Computed values

Formula & Symmetry & System & Functional & Remark & Result \\
\hline
Al2Se3S2 & Cm & +2% uniaxial strain along [010] & DFT (PBEsol) & - & average volume per atom 22.4 Å³ per atom \\
hexagonal Mg4IrAuIn2 & P-6m2 & - & PET-MAD-S 1.6 (machine-learned potential) & - & formation enthalpy -0.41 eV/atom \\
TaW4Cr4 & I4/mmm & -2% biaxial strain in the (001) plane & r2SCAN meta-GGA & doubtful & strain energy Es 18.92 meV per atom \\
AlB2-type yttrium disilicide & - & - & HSE06 hybrid DFT & doubtful: it includes the strain energy of another functional's geometry & formation enthalpy -0.54 eV/atom \\
VHf3S4Te4 & P3m1 & +2.4% shear strain between [11-20] and [0001] & DFT-LDA & - & magnetic moment per atom 0.10 μ_B/atom \\
trigonal Rh5Co & P-3m1 & - & DFT (PBEsol) & - & Hill-averaged Poisson ratio 0.256; longitudinal sound velocity vl (polycrystalline) 6.406 km s⁻¹; speed of sound (shear waves, polycrystal) 3.668 km s⁻¹; Debye temperature from elastic constants 514.9 K \\
VNi3Si2 & P-6m2 & - & DFT (PBEsol) & - & average volume per atom 11.4 Å³ per atom \\
tetragonal LuBiK2F8 & P4/mmm & - & r2SCANh & - & calculated E_gap 5.37 eV \\